{"compound": "beta-Si3N4", "space_group": "P63/m", "system": "pair made of an interstitial H atom and B incorporated on the Si sublattice, q = 0, point group C1", "method": "HSE06 at r²SCAN's lattice", "d(H–N) at the defect [angstrom]": 1.010, "H···A distance (A = nearest acceptor faced by the defect H, here N) [angstrom]": 2.003, "interatomic distance d_B–N from the defect B, averaged over 3 adjacent N atoms [angstrom]": 1.496}
{"compound": "wurtzite GaN", "space_group": "P63mc", "system": "Li on Ga's site next to interstitial H, charge -1, C3v symmetry", "method": "RPBE at r²SCAN's lattice", "d(H–N) at the defect [angstrom]": 1.016, "d(Li–H) at the defect [angstrom]": 1.792}